First-principles data

With r²SCAN, we obtain for alpha-ThSi2-type SrSi2 a mean Bader charge (Sr) of 1.34 e and a mean Bader charge (Si) of -0.67 e. With r²SCAN+rVV10, we obtain for ZnRuN5H13O2Cl4 in No. 36 a volume of 11 Å³ per atom. With r²SCAN, we obtain for VCaAsO6 in No. 163 a shear modulus of 55.4 GPa, a Young's modulus of 145 GPa, a Poisson ratio of 0.31, a density of 4.14 g/cm³, a hydrostatic bulk modulus of 113 GPa and a universal anisotropy index of 1.4. With r²SCAN, we obtain for the Rh-Ir-Pt compound Rh4IrPt4 in No. 139 a colour CIELAB (L*) of 91, a colour CIELAB (a*) of 0.00, a colour CIELAB (b*) of 3 and a colour CIELAB (C*) of 3. Calculations on Ta4Rh5 in I4/mmm with r²SCAN (remark: elastically unstable) yield a density of 14.8 g/cm³. Calculations on the Zr-Nb-Au compound ZrNbAu in No. 129 with r²SCAN yield a states at the Fermi level per eV per atom of its element (Zr 4d) of 0.90, a states at the Fermi level per eV per atom of its element (Nb 4d) of 0.96 and a states at the Fermi level per eV per atom of its element (Au 5d) of 0.077. Calculations on thallium bismuth fluoride (Tl2BiF5) in No. 71 with r²SCAN yield a distance to the next valence band of 0.23 eV. With r²SCAN, we obtain for the Hf-Nb-Al compound HfNb2Al2 in No. 127 a colour CIELAB (L*) of 73, a colour CIELAB (a*) of 0.00, a colour CIELAB (b*) of -2 and a colour CIELAB (C*) of 2.